Simulation summary

Task: estimate the DFT (LDA) result for Pd2Zn3 (space group P4/mmm, tetragonal).
Answer: density 10.12 g/cm^3, mean NN distance 2.605 Å, cell parameter a 2.834 Å, length of lattice vector c 16.71 Å and mean first-shell distance at the Zn site 2.665 Å

Q: What does DFT-PBEsol give for Cd7SnS4Se4 (space group Cmmm, orthorhombic)?
A: The density is 6.577 g/cm^3, the mean NN distance is 2.755 Å, the cell parameter a is 7.852 Å, the lattice parameter b is 15.70 Å, the length of lattice vector c is 5.530 Å and the ⟨d⟩ from the Cd site to its 6 NNs is 2.767 Å.

Q: What does DFT (LDA) give for PbSrCuO3 (space group Imm2)?
A: The density is 8.017 g/cm^3, the mean NN distance is 2.106 Å, the cell parameter a is 3.462 Å, the lattice parameter b is 3.891 Å, the length of lattice vector c is 12.50 Å and the ⟨d⟩ from the Pb site to its 7 NNs is 2.574 Å.

Q: What does DFT-PBEsol give for ordered Sn0.4Ge0.6S (space group C2/m, monoclinic)?
A: The density is 4.889 g/cm^3, the mean NN distance is 2.660 Å, the cell parameter a is 13.03 Å, the lattice parameter b is 3.883 Å, the length of lattice vector c is 9.488 Å and the conventional unit cell angle β is 119.4 °.

Task: estimate the DFT-PBEsol result for Bi2Se2Te (space group I-4m2, tetragonal).
Answer: density 6.595 g/cm^3, mean NN distance 2.870 Å, cell parameter a 4.381 Å, length of lattice vector c 18.45 Å and mean first-shell distance at the Bi site 2.932 Å
Experimentally, Bi2Se2Te (tetradymite structure, R-3m) has a density of 7.94 g/cm³ (from X-ray cell).

Task: estimate the DFT-PBEsol result for NiFeOS (space group R3m, rhombohedral) (remark: doubtful).
Answer: density 6.229 g/cm^3, mean NN distance 2.153 Å, cell parameter a 3.025 Å, length of lattice vector c 16.41 Å and ⟨d⟩ from the Ni site to its 3 NNs 2.189 Å

Task: estimate the DFT-PBE result for FeB (space group I41/amd, tetragonal).
Answer: density 6.915 g/cm^3, mean NN distance 1.968 Å, cell parameter a 2.928 Å, length of lattice vector c 14.93 Å and ⟨d⟩ from the Fe site to its 7 NNs 2.146 Å
When FeB (Pnma) is measured, the density is 6.706 g/cm³ (X-ray).

Q: What does DFT-PBEsol give for ordered Mo0.5W0.5Co2 (space group F-43m, cubic)?
A: The density is 12.31 g/cm^3, the mean NN distance is 2.440 Å, the cell parameter a is 6.528 Å and the ⟨d⟩ from the Mo site to its 16 NNs is 2.736 Å.

Task: estimate the rev-vdW-DF2 result for MoReTe4 (space group Cm, monoclinic).
Answer: density 8.514 g/cm^3, mean NN distance 2.703 Å, cell parameter a 14.76 Å, lattice parameter b 3.411 Å, length of lattice vector c 6.237 Å and conventional unit cell angle β 100.1 °

Task: estimate the DFT-PBEsol result for WTi2ZrN4 (space group P2/m).
Answer: density 8.806 g/cm^3, mean NN distance 2.126 Å, cell parameter a 5.249 Å, lattice parameter b 3.049 Å, length of lattice vector c 5.331 Å and conventional unit cell angle β 109.4 °

Task: estimate the DFT-PBEsol result for TiNbRu2 (space group Fm-3m, cubic).
Answer: density 9.619 g/cm^3, mean NN distance 2.679 Å, cell parameter a 6.187 Å and ⟨d⟩ from the Nb site to its 8 NNs 2.679 Å

Task: estimate the rev-vdW-DF2 result for GeTe3O (space group Cm, monoclinic).
Answer: density 5.784 g/cm^3, mean NN distance 2.398 Å, cell parameter a 14.85 Å, lattice parameter b 4.171 Å, length of lattice vector c 9.842 Å and conventional unit cell angle β 117.3 °